Ge₂SnSiO₈ (P1); PBE; electron effective mass: 0.97 electron masses
BiSbSeTe₂ (P2/m), two-dimensional crystal, 3 layers; PBE+D3(BJ) (remark: doubtful: the gap is so narrow that the bands may be inverted); electron effective mass: 0.08 electron masses
MgSiO₃ (C2/m); PBE; electron effective mass: 0.42 electron masses
Bi2Br3I3 (Cm); PBE+D3(BJ); electron effective mass: 0.45 electron masses
W₂MoS₅Se (Cm); LDA; electron effective mass: 0.65 electron masses
LiGaS2 (P-3m1); PBEsol; electron effective mass: 0.38 electron masses
Bi₃SbTe₆ (Pm), two-dimensional crystal, 1 layer; GLLB-SC; electron effective mass: 0.11 electron masses
YScInN₃ (P3m1); PBE; electron effective mass: 0.47 electron masses